Al2In4N4SbP (Cm)
functional: LDA
remark: doubtful: it includes the strain energy of another functional's geometry
formation energy: -0.32 eV/atom

TiS (P63/mmc), F substituting for S, 1 in 18
functional: LDA
density of states within about 0.4 eV of the Fermi level: 0.716 states/eV per atom

NbTa2Si2 (P4/mbm)
functional: HSE06
remark: doubtful: it includes the strain energy of another functional's geometry
formation energy: -0.69 eV/atom

Cd3MgB8 (P6/mmm)
functional: SevenNet-0 (machine-learned potential)
formation energy: 0.27 eV/atom

Hg4SeS3 (Pm)
functional: HSE06+D3(BJ)
hole mass (harmonic mean over directions): 0.722 m_e

GeSi2 (Amm2), neutral Ge vacancy (next to 1 Ge and 3 Si), 36-atom cell, Ge-rich
functional: PET-OMat-S (machine-learned potential)
formation energy: 3.31 eV

orthorhombic indium orthovanadate, Na-for-In substitution (Na_In), 1 out of 6
functional: HSE06
substitution energy: 4.69 eV

molybdenum(IV) oxide (Fm-3m), P-for-O substitution (P_O), 1 out of 32
functional: LDA
remark: doubtful: the moment doesn't fit the electron count, so bands are partly filled on this k-mesh
net spin moment of the cell: 22.17 μB
largest spin moment on one atom: 1.017 μB

(1 1 0)-oriented ZnAgGd2 surface (P4/mmm), 7.6 Å slab
functional: BEEF-vdW
work function: 3.44 eV

AlIn7As3Sb5 (P3m1)
functional: r2SCAN
lattice constant a: 4.472 Å
lattice constant c: 29.48 Å

Ta2Ba4O9 (P63/m), Ca-for-Ba substitution (Ca_Ba) (site 3 of 3), 1 out of 8
functional: HSE06
calculated widest gap near the Fermi level: 5.527 eV
calculated gap between filled and empty levels: 5.527 eV

In6P2As3Sb (P-4m2), neutral In vacancy (site 2 of 3), 24-atom cell, from the pure elements
functional: r2SCAN+rVV10
formation energy: 2.60 eV

ZrIrAs (P-62m)
functional: PBEsol
bulk modulus: 207 GPa

chromium gallium carbide MAX phase, Li-for-Ga substitution (Li_Ga), 1 out of 8
functional: HSE06
remark: doubtful: it includes the strain energy of another functional's geometry
substitution energy: 0.40 eV

Sn2TiZrS4Se4 (P-1)
functional: rev-vdW-DF2
remark: doubtful: it relaxed to a cell whose proportions differ from the given one's by over 8%
density of states within about 0.4 eV of the Fermi level: 0.354 states/eV per atom
energy of mixing from ZrSnS2Se2 and TiSnS2Se2 in the C2/m structure: 2.910 meV/atom

Nb2PtPd9 (P4/mmm), neutral Pt-on-Nb antisite, 24-atom cell
functional: r2SCAN+SOC
density of states within about 0.4 eV of the Fermi level: 0.652 states/eV per atom